Calculated properties

La6Ir3Cd intermetallic [P21/m, monoclinic] by r²SCAN+rVV10 => net magnetic moment μ 0.00 μB per atom
InSiSe3 [P-31m] by HSE06+D3 => net magnetic moment μ 0.00 μB per atom
MgPtIn [F-43m] by r²SCAN+rVV10 => net magnetic moment μ 0.00 μB per atom
barium cerium oxide Ba4CeO6 [R-3c, rhombohedral] by r²SCAN+rVV10 => net magnetic moment μ 0.00 μB per atom
FeSi8As7S8 [P1, triclinic] by r²SCAN+rVV10 (remark: the magnetic order is undecided) => net magnetic moment μ 0.12 μB per atom
TiNbN2 [Pmmn] by r2SCAN => net magnetic moment μ 0.00 μB per atom
Zn2TeO5 [C2/c, monoclinic] by HSE06 => net magnetic moment μ 0.00 μB per atom
GaSiO3 [P1] by r²SCAN+rVV10 => net magnetic moment μ 0.00 μB per atom
lanthanum bismuth scandium oxide LaBi16Sc15O48 [R3, rhombohedral] by r²SCANh => net magnetic moment μ 0.00 μB per atom
Ba2Rh3 intermetallic [Cmce, orthorhombic] by r2SCAN => net magnetic moment μ 0.00 μB per atom
6H-Ir2Ba3LiO9 by PBEsol => net magnetic moment μ 0.00 μB per atom
ScGeSe3 [Cmc21, orthorhombic] by r²SCAN+D4 => net magnetic moment μ 0.00 μB per atom
zirconium copper oxide Zr3Cu3O [Fd-3m, cubic] by r2SCAN => net magnetic moment μ 0.00 μB per atom
yttrium cobalt ruthenium boride Y2Co3Ru3B4 [P6/mmm, hexagonal] by r2SCAN => net magnetic moment μ 0.00 μB per atom
NdBiOS2 [P4/nmm] by vdW-DF3-opt2 (remark: 4f moments left out) => net magnetic moment μ 0.00 μB per atom
silver osmium tantalum oxide Ag16OsTa15O48 [R-3, rhombohedral] by r2SCAN => net magnetic moment μ 0.00 μB per atom
Mn3Pt5 intermetallic [Cmmm, orthorhombic] by r2SCAN => net magnetic moment μ 0.54 μB per atom
lutetium telluride Lu2Te3 [Fddd, orthorhombic] by r2SCAN => net magnetic moment μ 0.00 μB per atom
rocksalt CdS [Fm-3m, cubic] by r²SCAN+rVV10 => net magnetic moment μ 0.00 μB per atom
Lu8Y7FeO32 [Cm, monoclinic] by r2SCAN (remark: the magnetic order is undecided) => net magnetic moment μ 0.10 μB per atom
Sn7RhAg16Te8S16 [P1, triclinic] by r²SCAN+rVV10 => net magnetic moment μ 0.00 μB per atom
cinnabar (HgS) by r²SCAN+rVV10 => net magnetic moment μ 0.00 μB per atom
delta-Sb2Te by r²SCAN+rVV10 => net magnetic moment μ 0.00 μB per atom
dysprosium ruthenium phosphide DyRu2P2 [I4/mmm, tetragonal] by r2SCAN (remark: 4f moments left out) => net magnetic moment μ 0.00 μB per atom